Simulation summary

crystal; space group; case; functional; remark; energy of formation [eV per atom]
Mn2FePtNi8; Cm, No. 8; -; DFT-PBEsol; -; -0.12
V3CP; Cmcm, No. 63; -; SevenNet-l3i5 (machine-learned potential); -; -0.74
InAl4BP6; Cm, No. 8; -; DFT (LDA); -; -0.35
Si3TeO8; C2, No. 5; -; SCAN+rVV10; doubtful: it includes the strain energy of another functional's geometry; -2.57
BaCaCd4As4; Cmmm, No. 65; -; DFT-PBEsol; -; -0.50
CoPdSi2; P4mm; -; DFT-HSE06; -; -0.33
Zn2SO4; P2/c; -; DFT-r2SCAN; doubtful: it includes the strain energy of another functional's geometry; -1.32
Mo6RhPd; Pm-3, No. 200; -; OFR2; -; 0.05
Sr6Pt2Au; P-31m, No. 162; -; PET-MAD-S 1.6 (machine-learned potential); -; -0.66
Cs4Au2BiP; Amm2, No. 38; -; DFT-r2SCAN; -; -0.57
Mn3Co; P63/mmc; -; RPA@r²SCAN; -; 0.00
RbGeBi; P63mc; -; DFT-PBEsol; -; -0.16
Hg2ZnS2Se; I4mm, No. 107; -; DFT-PBEsol; -; -0.17
Ti4CdAu; Pmmn; -; DFT (LDA); doubtful: it includes the strain energy of another functional's geometry; -0.22
Pd2AgSn; P4/mmm, No. 123; -; PBEsol+SOC; doubtful: it includes the strain energy of another functional's geometry; -0.38
NaCdF3; R3c, No. 161; -; PET-MAD-S 1.6 (machine-learned potential); -; -2.68
U2Pt2In; P4/mbm; -; DFT-HSE06; "not the ground state; doubtful: it includes the strain energy of another functional's geometry"; -1.06
CsGaO2; Fd-3m; -; DFT-r2SCAN; -; -1.96
ZnNi5; P6/mmm, No. 191; -; DFT-r2SCAN; -; 0.18
YSc3O6; R-3, No. 148; -; LAK; -; -3.79
ZrMn6AlIn3Sn2; P-6m2, No. 187; ferromagnetic; MS-PBEl; doubtful: it includes the strain energy of another functional's geometry; -0.05
Co6Ru; C2/m, No. 12; -; DFT-PBEsol; -; 0.10
Zr2TaGe6; C222; -; DFT-r2SCAN; -; -0.42
TlSbTe2; R3m, No. 160; -; DFT-PBEsol; -; -0.18
W4MoGe3; I4/mcm, No. 140; -; DFT-PBEsol; -; 0.07
InGa3Sb2As2; P3m1, No. 156; -; DFT-r2SCAN; -; -0.25
CeZnPb; P63/mmc; -; DFT-PBEsol; -; -0.26
SrPbHf2O6; Imm2, No. 44; -; DFT-HSE06; -; -3.11
Co3Pt4Cu5; P3m1, No. 156; -; r²SCAN+rVV10; doubtful: it includes the strain energy of another functional's geometry; 0.03
Ni3AgCuGa3; Pmm2, No. 25; -; SevenNet-0 (machine-learned potential); -; -0.15
MgLaPd; P-62m, No. 189; -; optPBE-vdW; -; -0.69
TaCoSi; Pnma; -; DFT (LDA); -; -0.81